With r2SCAN+rVV10, harmonic, we obtain for Cs2AgYCl6 (Fm-3m) a lowest optical phonon at Γ (negative if imaginary) by r2SCAN of 21 cm⁻¹, a highest phonon at Γ without the LO shift by r2SCAN of 305 cm⁻¹, a lowest phonon among the waves that double the cell (negative if imaginary) by r2SCAN of 26 cm⁻¹, a most imaginary phonon (negative, or 0 if there is none) by r2SCAN of 0 cm⁻¹, a top of the phonon spectrum by r2SCAN of 319 cm⁻¹ and a mean phonon frequency by r2SCAN of 115 cm⁻¹.